Calculated properties

compound  case  functional  remark  result
Cu2O(100) with 5.6 bridging OH per nm² (a model of copper's native oxide)  reaction O-H* + MoOCl4 → O-MoOCl3* + HCl, 1.43 nm² cell  r2SCAN+rVV10  not checked against measurements  reaction energy to the adsorbed products, relative to the separated reactants -2.27 eV; reaction energy including product desorption, relative to the separated reactants -1.97 eV; E_des of the gaseous product 0.30 eV
dried non-crystalline SiO2 featuring exposed, strained Si sites and free OH groups at an areal density of 1.4 nm⁻²  reaction SiHCl3 → SiHCl2* + Cl* (opening one of the surface's Si-O bonds), in-plane cell area 1.45 nm²  optB88-vdW//r2SCAN+rVV10  not checked against measurements; one patch of a glass that a learned potential made; the slab has a lower form  ΔE, separated reactants → adsorbed products, annealed surface -1.47 eV
reaction CuCl* + Zn* → ZnCl* + Cu* on Cu(111)  -  r2SCAN+rVV10//rev-vdW-DF2  this method puts whole depositions too far uphill  ΔE of reaction with adsorbates at infinite separation -0.07 eV
bare amorphous HfO2  reaction [C2H6N]* + HfCl4 → Cl* + [C2H6N]HfCl3* at a full inhibitor layer of (dimethylamino)trimethylsilane (bound by SiMe3(NMe2) → SiC3H9* + C2H6N*; 0.8 per nm²), 1.19 nm² cell  HSE06-D3(BJ)//r2SCAN+rVV10  not checked against measurements; in the adsorbed product the ligand only bridges to the surface; one patch of a glass that a learned potential made; other bonds change too  reaction energy to the adsorbed products, relative to the separated reactants -3.95 eV
clean W(110)  reaction IiPr → C9H15N2* + H* (by C-H scission; IiPr = 1,3-diisopropylimidazol-2-ylidene), in-plane cell area 1.13 nm²  r2SCAN+rVV10  not checked against measurements  reaction energy to the adsorbed products, relative to the separated reactants -4.52 eV
Al(CH3)Cl2* dissociation to Al(CH3)Cl* + Cl* at the (321) surface of molybdenum  -  optB88-vdW//rev-vdW-DF2  this method puts whole depositions too far uphill  ΔE of reaction with adsorbates at infinite separation -0.53 eV
(0001)-oriented α-Al2O3 with a hydroxylated surface, 15.3 bridge-bonded OH per nm²  reaction O-H* + O-Si(SiCl3)Cl2* → (O)2Si(SiCl3)Cl* + HCl (later ligand exchange; following O-H* + Si2Cl6 → O-Si(SiCl3)Cl2* + HCl; the grafted Si is bonded to one O and two OH of the surface; SiCl3 = trichlorosilyl), in-plane supercell area 1.37 nm²  RPBE//r2SCAN+rVV10  not checked against measurements; other bonds change too  reaction energy ΔEr to the isolated products 0.18 eV
splitting of an adsorbed N2H4 molecule into 2 NH2 adspecies on N/Ti-terminated TiN(100)  -  RPBE//rev-vdW-DF2  not checked against measurements  ΔE of reaction with adsorbates at infinite separation -1.76 eV
InGaZnO4 (amorphous, bare surface)  reaction H2 → H* + H* (dissociative adsorption), A_cell = 1.16 nm²  RPBE//r2SCAN+rVV10  not checked against measurements; a product with both H on O may be much lower; one patch of a glass that a learned potential made  reaction energy ΔE (separated reactants → product) -0.40 eV
clean Ru(0001)  reaction Ru(dmbd)(CO)3 → C9H9O3Ru* + H* (by C-H scission; Ru(dmbd)(CO)3 = tricarbonyl(2,3-dimethylbutadiene)ruthenium) at a full inhibitor layer of butanal (bound by butanal → C4H7O* + ½ H2; 3.8 per nm²), in-plane cell area 1.57 nm²  optB88-vdW//r2SCAN+rVV10  not checked against measurements; a product has no bond to the surface, and might desorb; the inhibitors move aside, over an unknown barrier  reaction energy to the adsorbed products, relative to the separated reactants 0.39 eV
reaction HCl* → Cl* + H* on Mo/Si-terminated tetragonal MoSi2(110)  -  optB88-vdW//rev-vdW-DF2  not checked against measurements  ΔE of reaction with adsorbates at infinite separation -1.23 eV
CO2* dissociation to CO* + O* at the (111) surface of iridium  -  optB88-vdW//rev-vdW-DF2  not checked against measurements  ΔE of reaction with adsorbates at infinite separation -0.75 eV
surface step MoI4* + Si* ⟶ MoI3* + SiI* on Mo5Si3(110) terminated by Si  -  r2SCAN+rVV10//rev-vdW-DF2  this method puts whole depositions too far uphill  ΔE of reaction with adsorbates at infinite separation -2.11 eV
Nb(110) at a terrace loading of 3.3 Cl/nm²  etch step *NbOCl + *Cl → NbOCl2(g) (the Nb is an adatom, and takes Cl from the terrace), 1.23 nm² slab cell  r2SCAN+rVV10  not checked against measurements; the open-shell product is less sure  overall reaction energy to the desorbed products 5.84 eV; desorption energy of the volatile product 5.33 eV; ΔE_des of the volatile product from its most stable adsorbed configuration located 5.47 eV
reaction TaH(Cp)* → Ta(Cp)* + H* on N-terminated ε-TaN(10-11)  -  RPBE//rev-vdW-DF2  this method puts whole depositions too far uphill  ΔE of reaction with adsorbates at infinite separation 0.07 eV
CCCC(a) → CCC(a) + C(a) on IrSi(011) (Si termination, b < a < c)  -  RPBE//rev-vdW-DF2  not checked against measurements  ΔE of reaction with adsorbates at infinite separation 1.10 eV